r2SCAN+U+rVV10, corrected for spin-orbit coupling gives CdCl2-type nickelous iodide a heat of formation of -0.27 eV atom⁻¹. In the lab, it shows a formation enthalpy of -22.4 kcal/mol (298 K).